Simulation summary

r²SCAN ΔSCF predicts that a Ga atom (neighbours O at 1.79, 1.82, 1.82 and 1.92 Å; nearest metal Zn at 2.94 Å; 2.55 Å from the defect) at interstitial H (charge +1; as a hydroxyl; nearest metals Ga at 2.6 Å, In at 2.8 Å, Ga at 2.9 Å, Zn at 3.0 Å and Zn at 3.4 Å) in reduced-density amorphous InGaZnO4 (ρ = 4.75 g cm⁻³) (remark: not checked against measurements; a learned potential made the glass; without the cell's charged background, about 0.2 eV higher per unit of positive charge) has a core-level Ga 2p binding-energy shift (relative to its element's mean in the defect-free film) of 0.55 eV.
r²SCAN+rVV10 gives a C atom (in C8H21HfN2O; bonded to 2 H, N and C; one of 4 alike) of the adsorbed product of the step O-Hf(NEt2)3* + H2O → O-Hf(NEt2)2(OH)* + HNEt2 (earlier: Hf(NEt2)4 binds at O-H and loses NEt2 as HNEt2) on α-cristobalite SiO2(101) with 4.9 single silanols per nm² (coverage 0.61 per nm²) (remark: the product may have lower forms) a bond length C-H of 1.10 Å, a bond length C-N of 1.46 Å, a bond length C-C of 1.53 Å and a height above the adsorbate-free surface's top heavy atom of 2.1 Å.
transition-state theory on HSE06-D3(BJ)//r²SCAN+rVV10 predicts that the reaction O-H* + Ru(tmm)(CO)3 → O-Ru(CO)3(tmm·H)* (Ru(tmm)(CO)3 = tricarbonyl(trimethylenemethane)ruthenium) at a full inhibitor layer of acetic acid (bound by AcOH + OH* → C2H3O2* + H2O; 6.7 per nm²), less one molecule per cell, on amorphous HfO2 with 6.7 OH per nm² (1.19 nm² cell, gas at 10 Pa) (remark: not checked against measurements; a surface atom is drawn up, over an unknown barrier; an unconfirmed saddle; one patch of a glass that a learned potential made; the product can fall back, so it assumes a further step that takes 1 s; with estimated vibrations) has a log10 of the net rate per site in s⁻¹, ignoring competing reactions (150 °C) of -24.4, a log10 of the net rate per site in s⁻¹, ignoring competing reactions (250 °C) of -22.5 and a log10 of the net rate per site in s⁻¹, ignoring competing reactions (350 °C) of -21.2.
CCSD(T)//ωB97X-D3(BJ) predicts that dissociative electron attachment to gas-phase AlH3(C2H4) yielding AlH2(C2H4)⁻ + H (remark: not checked against measurements) has a thermochemical threshold energy at 0 K of 1.38 eV.
r²SCAN with HSE06 band edges predicts that an arsenic-for-hafnium substitution (AsHf) in ordered Hf0.5Zr0.5O2 (P-1) (an ordered alloy) (remark: this method missed its lab check) has a highest stable charge of 1 e and a lowest stable charge of -1 e.
r²SCAN+rVV10 predicts that the reaction Si-O + H2O → Si-OH + H-O of one molecule with one Si-O bond in ZrSiO4 in the amorphous state (at one 1.62 Å bond picked for a low product, with the attacked Si bonded to 4 O, and the leaving O to 1 Si and 2 Zr at angles of 90° and 171° to the bond) (remark: this method missed its lab check on reaction energies; a learned potential made the glass; other bonds change too; the search is unsure in glasses with a metal; the attacked bond doesn't fully break) has a reaction energy (from the free gas and the empty glass, negative if favourable) of -0.95 eV.
HSE06 gives free-standing 2H-MoSe2 monolayer with an adsorbed Pd atom (remark: not checked against measurements) a binding energy of the free neutral atom to the sheet (positive if bound) of 1.53 eV.
CCSD(T)//ωB97X-D3(BJ) predicts that the gas-phase dissociative ionization e⁻ + C6H5F → C6H4F⁺ (SMILES Fc1[c]cccc1) + H + 2 e⁻ (parent molecule: fluorobenzene) has a thermochemical threshold energy at 0 K of 13.92 eV.
ωB97X-D3(BJ) gives gaseous Ir(SiH3)⁺ (doublet, rearranged, cation of: (silyl)iridium) a Ir-Si distance of 2.161 Å.
transition-state theory on RPBE with r²SCAN+rVV10's prefactor gives an individual Mn adatom at the Cu(111) B-step with triangular microfacets (remark: the same calculation in r2SCAN+rVV10 missed its lab check on barriers; only a scale, as the barrier is under 3 kT) a rate per path of hopping on the terrace (25 °C) of 6e+11 s⁻¹, a rate per path of hopping on the terrace (100 °C) of 7.3e+11 s⁻¹, a rate per path of hopping on the terrace (250 °C) of 9.1e+11 s⁻¹ and a rate per path of hopping on the terrace (400 °C) of 1e+12 s⁻¹.
r²SCAN+rVV10 gives (001)-oriented polar orthorhombic Hf0.5Zr0.5O2 (space group Pca2_1) between short-circuited tungsten-terminated WN(0001) electrodes (8 cation planes thick, ordered alloy, NiAs-type WN strained to fit the film, abrupt single-domain model, polarization counted from cubic fluorite) (remark: not checked against measurements) a mean out-of-plane polar cation-anion offset in the bulk of 0.29 Å.
r²SCAN ΔSCF gives an O atom (bonded to 1 Al at 1.87 Å and 2 Hf at 2.10 to 2.11 Å; bonded to the added Al; 2.0 Å into the amorphous HfO2 from the electrode's outer plane) at Al on Ti's site (in the electrode's outer plane) in a stack of Ti3AlC(001)/a-HfO2/Ti3AlC(001) MIM structure (remark: atoms' shifts narrowly missed their lab check; one small model of the interface; the stack's own moments are left out; the oxide's binding energies are probably too high) a core-level O 1s binding energy (from the Fermi level, calibrated to one measured line) of 531.42 eV.
PBEsol (partly with r²SCAN force constants) + T-matrix and Boltzmann transport predicts that Ti on Ga's site in β-Ga2O3 (C2/m) (octahedral Ga site, charge +1, no free-carrier scattering, 1e20 defects/cm³, averaged over directions) (remark: the same calculation in r2SCAN missed its lab check on dopants that give free carriers; the defect's scattering is probably a little low; the change in the bonds probably reaches beyond the atoms calculated) has a lattice thermal conductivity at 300 K (with only the defect's force-constant change) of 16.1 W/(m K).
RPBE ΔSCF on r²SCAN+rVV10 geometries predicts that an Al atom (in C2H5Al; bonded to C, and to 3 Si and 3 Co of the surface) of reacted AlEt3 (split into C2H5Al (on Co and Si) and 2 × C2H5 (on Si)) on bare CoSi2(111), ending in a Si-Co-Si trilayer (coverage 0.91 per nm²) (remark: its lab check passed, but had no case like this; its calibration, in a metal, may not carry over; other products may be lower) has a core-level Al 2p3/2 binding energy (from the Fermi level, calibrated to one measured line) of 72.57 eV.
r²SCAN with HSE06 band edges gives K on Si's site in Si2ON2 (Cmc21) (remark: an unsure finite-size correction; such peaks were too low in GaN) an emission peak if radiative (hole capture at charge -3) of 3.08 eV.
r2SCAN predicts that B interstitial solute at the (111) TB in MnP-type NiSi (most stable interstitial site, one solute atom per 1.14 nm²) (remark: not checked against measurements) has a segregation energy from an interstitial site in bulk NiSi (negative if bound) of -1.77 eV.